Calculated properties

[HSE06 on r2SCAN+rVV10 geometries] 2H-WS2 (P63/mmc) doped on the W site to V/(V + W) = 12.5% (2.3×10²¹ cm⁻³), layered bulk, neutral dopants in a periodic supercell, undoped r2SCAN+rVV10 lattice parameters, without SOC (remark: not checked against measurements; unreliable, as the coarse k-mesh may polarize the carriers falsely): spin splitting of the valence band edge (minority minus majority) = 0.783 eV, spin splitting of the conduction band edge (minority minus majority) = 0.128 eV